Calculated properties

Q: What does DFT-r2SCAN give for monoclinic Ba3 Ge4 O14 Sc2 in C2?
A: The mean Bader charge (Ba) is 1.64 e, the mean Bader charge (Sc) is 2.10 e, the mean Bader charge (Ge) is 2.44 e and the mean Bader charge (O) is -1.35 e.

Task: estimate the DFT-r2SCAN result for tetragonal Ni2 Sc2 Ti1 in P4/mbm.
Answer: calculated band gap 0.00 eV

Q: What does DFT-r2SCAN give for tetragonal strontium tin oxide in P4/mbm?
A: The bulk over shear modulus is 1.72, the longitudinal sound speed is 6.73 km/s, the transverse sound speed is 3.85 km/s, the mean sound speed is 4.28 km/s, the Debye temperature is 538 K and the minimum lattice thermal conductivity is 1.4 W/(m K).

Task: estimate the DFT-r2SCAN result for tetragonal Ca1 Co1 Ga2 Zn1 in P4/mmm.
Answer: permittivity at 633 nm (ε1) 12 and permittivity at 633 nm (ε2) 18

Task: estimate the DFT-r2SCAN result for the 197Au Mössbauer parameters of cubic Au1 Bi1 Cu4 in F4̄3m.
Answer: quadrupole splitting (Au) 0.00 mm/s

Q: What does r²SCAN+rVV10 give for rhombohedral Br6 Cs1 Np1 in R3̄m?
A: The sizes of spin moments (with spin-orbit coupling, Np) is 2.18 μB.

Task: estimate the DFT-HSE06 result for Rb3Sc(PO4)2 in P-3m1.
Answer: calculated least direct gap 6.28 eV and calculated band gap with spin-orbit coupling 6.20 eV

Q: What does r²SCAN+rVV10 give for monoclinic C₁₂H₇Br₂N in P2₁?
A: The field gradient Vzz (N) is -7.84 ×10²¹ V/m², the field gradient's asymmetry (N) is 0.11, the quadrupole coupling size (N) is 3.88 MHz and the highest NQR line (N) is 3.01 MHz.

Task: estimate the r²SCAN+U+rVV10 result for cubic perovskite cesium manganese trichloride.
Answer: elastic constant (C11) 66.6 GPa, elastic constant (C12) 23.3 GPa and elastic constant (C44) 21.8 GPa

Q: What does DFT-r2SCAN give for tetragonal Al8 Li2 Ni1 in P4/mmm?
A: The interband ε2 (3 eV) is 17 and the interband ε2 (5 eV) is 3.9.

Q: What does r²SCAN+rVV10 shifted to the HSE06 gap give for orthorhombic Li1 Pa1 S4 Sn1 in Imma?
A: The calculated onset above band gap is 0.39 eV, the onset of direct absorption at 10 per μm is 2.35 eV, the direct absorption at 589 nm is 4.7 per μm and the efficiency of an ideal solar cell 0.5 μm thick by direct absorption is 21.8 %.

Q: What does r²SCAN+U give for tetragonal Cu₂CmO₄ in I4₁/a?
A: The field gradient Vzz (Cu) is -9.62 ×10²¹ V/m², the field gradient's asymmetry (Cu) is 0.13, the quadrupole coupling size (Cu) is 51.2 MHz, the highest NQR line (Cu) is 25.6 MHz, the field gradient Vzz (O) is 9.70 ×10²¹ V/m² and the field gradient's asymmetry (O) is 0.62.